| Compound | Case | Functional | Distance from the Ba atom to its nearest neighbour, O (charge -3) [Å] | Displacement of the Ba atom from the lattice site (charge -3) [Å] |
|---|---|---|---|---|
| trigonal lithium metaniobate | substitutional Ba impurity at the Nb site | HSE06 | 2.35 | 0.32 |